crystal, symmetry, case, method, result
HfZrSeS3O2, -, "two-dimensional crystal, biaxial strain ε_∥ = +1%", GGA-PBE, mean nearest-neighbour distance 2.121 Å; thickness excluding van der Waals radii 6.227 Å; shortest Se–neighbor distance in the first coordination shell 1.911 Å; d_max from Se to its first coordination shell 1.911 Å
CoPtPd2Si4, "Pm, monoclinic", constrained to the CoPtNi2Si4 lattice, GGA-PBE, "mean nearest-neighbour distance 2.312 Å; ⟨d_NN⟩ (Pd site, 10-fold coordination) 2.569 Å"
ZrO2, "P42/nmc, tetragonal", "-2.25% [110] uniaxial strain, lateral dimensions fixed", GGA-PBEsol, mean nearest-neighbour distance 2.067 Å; shortest Zr–neighbor distance in the first coordination shell 2.067 Å; d_max from Zr to its first coordination shell 2.067 Å
Ta2HfN3, "P-6m2, hexagonal", constrained to the Ta2NbN3 lattice, GGA-PBEsol, "mean nearest-neighbour distance 2.204 Å; ⟨d_NN⟩ (Hf site, 6-fold coordination) 2.241 Å"
MnSi, P213, on the lattice of MnGe, GGA-PBE, "mean nearest-neighbour distance 2.401 Å; ⟨d_NN⟩ (Si site, 13-fold coordination) 2.735 Å"
TaWN2, Pmm2, "+1% biaxial strain in the (010) plane, other dimensions held", GGA-PBEsol, mean nearest-neighbour distance 2.209 Å; shortest W–neighbor distance in the first coordination shell 2.203 Å; d_max from W to its first coordination shell 2.219 Å
TiPtSe4, "P2/m, monoclinic", constrained to the HfPtSe4 lattice, r²SCAN+D3(BJ), "mean nearest-neighbour distance 2.543 Å; ⟨d_NN⟩ (Ti site, 6-fold coordination) 2.583 Å"
Ti2IrPtSi4, "Pm, monoclinic", sheared by +0.75% between the [010] and [100] axes, GGA-PBEsol, mean nearest-neighbour distance 2.393 Å; shortest Ir–neighbor distance in the first coordination shell 2.397 Å; d_max from Ir to its first coordination shell 2.582 Å
LuGaO3, "P63/mmc, hexagonal", "-3.6% [1-100] uniaxial strain, lateral dimensions fixed", GGA-PBEsol, mean nearest-neighbour distance 1.957 Å; shortest Ga–neighbor distance in the first coordination shell 1.898 Å; d_max from Ga to its first coordination shell 1.943 Å
FeCoO2, P2/m, "-2.25% biaxial strain in the (100) plane, other dimensions held", GGA-PBEsol, mean nearest-neighbour distance 2.044 Å; shortest Co–neighbor distance in the first coordination shell 2.044 Å; d_max from Co to its first coordination shell 2.071 Å
In5Al3N4P4, "P3m1, trigonal", "ε_biax = +3% in the (0001) plane, all other strains zero", GGA-PBE, mean nearest-neighbour distance 2.250 Å; shortest In–neighbor distance in the first coordination shell 2.200 Å; d_max from In to its first coordination shell 2.500 Å
Sr3TiRuO7, "I4mm, tetragonal", "ε_biax = -4.5% in the (110) plane, all other strains zero", GGA-PBEsol, mean nearest-neighbour distance 2.024 Å; shortest O–neighbor distance in the first coordination shell 1.890 Å; d_max from O to its first coordination shell 1.970 Å
GeSnO4, "Cmmm, orthorhombic", "+3% [010] uniaxial strain, lateral dimensions fixed", GGA-PBEsol, mean nearest-neighbour distance 1.938 Å; shortest Sn–neighbor distance in the first coordination shell 2.031 Å; d_max from Sn to its first coordination shell 2.150 Å
AgAuSe, Fddd, on the lattice of AgAuTe, GGA-PBEsol, "mean nearest-neighbour distance 2.605 Å; ⟨d_NN⟩ (Se site, 6-fold coordination) 2.781 Å"
Na2PtH6, "Fm-3m, cubic", "ε_biax = +3% in the (001) plane, all other strains zero", GGA-PBEsol, mean nearest-neighbour distance 1.859 Å; shortest H–neighbor distance in the first coordination shell 1.645 Å; d_max from H to its first coordination shell 1.645 Å
Se, P3121, "+2.4% biaxial strain in the (0001) plane, other dimensions held", PBE+D3(BJ), mean nearest-neighbour distance 2.436 Å; shortest Se–neighbor distance in the first coordination shell 2.436 Å; d_max from Se to its first coordination shell 2.436 Å